Calculated properties

Crystal; System; Method; Remark; E_trap [eV]
stannite CuZn2InSe4; small electron polaron; r²SCAN; no self-trapped carrier was found; 0.00